Calculated properties

Compound  Space group  Functional  Result
Cs3Cu2O4  Cmcm, No. 63  DFT-r2SCAN  n-type DOS effective mass 7.2 m₀; effective density of states at the conduction band edge at 300 K 4.8e+20 cm^-3; energy of the next same-spin conduction band above the lowest conduction band 0.18 eV; effective mass of a hole (m*_h) 18 m₀; valence-band density-of-states effective mass 10 m₀; 300 K effective density of valence-band states N_V 8.3e+20 cm^-3
calcium titanium trioxide (CaTiO3)  P21/c, No. 14  DFT-r2SCAN  n-type DOS effective mass 5.5 m₀; effective density of states at the conduction band edge at 300 K 3.2e+20 cm^-3; energy separation to the next conduction band 0.00 eV; effective mass of a hole (m*_h) 4.9 m₀; valence-band density-of-states effective mass 8.3 m₀; 300 K effective density of valence-band states N_V 6e+20 cm^-3
sodium heptafluoroniobate(V) (Na2NbF7)  C2/c, No. 15  DFT-r2SCAN  n-type DOS effective mass 28 m₀; effective density of states at the conduction band edge at 300 K 3.7e+21 cm^-3; energy separation to the next conduction band 0.00 eV; effective mass of a hole (m*_h) 21 m₀; valence-band density-of-states effective mass 19 m₀; 300 K effective density of valence-band states N_V 2e+21 cm^-3
AgF6Pt  C2/m, No. 12  DFT-r2SCAN  n-type DOS effective mass 7.8 m₀; effective density of states at the conduction band edge at 300 K 5.4e+20 cm^-3; energy of the next same-spin conduction band above the lowest conduction band 2.23 eV; effective mass of a hole (m*_h) 4.1 m₀; valence-band density-of-states effective mass 4.9 m₀; 300 K effective density of valence-band states N_V 2.7e+20 cm^-3